Computed values

Within r2SCAN ΔSCF, Hᵢ-F_O in cubic Sc₂O₃ (charge 0, atom: Sc with 1 H at 1.97 Å, 5 O at 2.05 to 2.20 Å and 1 F at 2.47 Å, 2.0 Å from the defect) (remark: such values missed their lab check, which had only other elements) is found to have a core-level Sc 2p binding-energy shift (relative to the same site in the perfect crystal) of -0.27 eV, a core-level Sc 2p binding-energy shift (relative to the mean over Sc's sites in the perfect crystal) of -0.30 eV, an initial-state part of the Sc 2p shift (relative to the same site in the perfect crystal) of -0.06 eV and a final-state (screening) part of the Sc 2p shift (relative to the same site in the perfect crystal) of -0.21 eV.